DFT results

| Crystal | Symmetry | Case | Method | Result |
|---|---|---|---|---|
| PtSeTe | P-3m1 | - | rVV10 | density of states within about 0.2 eV of the Fermi energy 0.415 states/eV per atom |
| PtAu | P4/nmm | - | MS2 | density of states within about 0.2 eV of the Fermi energy 0.942 states/eV per atom; Fermi-surface average of vF 3.983 10⁵ m/s; energy relative to the CuPt-type phase 2.02 meV atom⁻¹ |
| ScZr2AgCu2Al3 | Amm2 | - | DFT-HSE06 | density of states within about 0.2 eV of the Fermi energy 0.392 states/eV per atom |
| Sr2Ir2GaGe | P4mm | - | DFT-HSE06 | density of states within about 0.2 eV of the Fermi energy 0.420 states/eV per atom |
| Pt2Ni2CuRu3 | Fmmm | -1% biaxial strain in the (001) plane | DFT-r2SCAN | density of states within about 0.2 eV of the Fermi energy 1.406 states/eV per atom; strain-induced change in total energy 2.419 meV atom⁻¹; avg. in-plane stress (+ = tension) -3.300 GPa |
| Co2RuSi2 | I4/mmm | - | r2SCAN+SOC | density of states within about 0.2 eV of the Fermi energy 1.138 states/eV per atom |
| Y2HfIn3 | P4/mmm | at the lattice parameters of Sc2HfIn3 | DFT (LDA) | density of states within about 0.2 eV of the Fermi energy 0.847 states/eV per atom |
| AlBNP | Pmm2 | -2.4% strain applied along the [001] axis | DFT-r2SCAN | density of states within about 0.2 eV of the Fermi energy 0.146 states/eV per atom; isotropically averaged Drude plasma energy 5.697 eV; product of resistivity and electron mean free path, averaged over directions 15.42 10⁻¹⁶ Ω m²; strain-induced change in total energy 4.273 meV atom⁻¹; σ_uniaxial (tensile > 0) -4.606 GPa |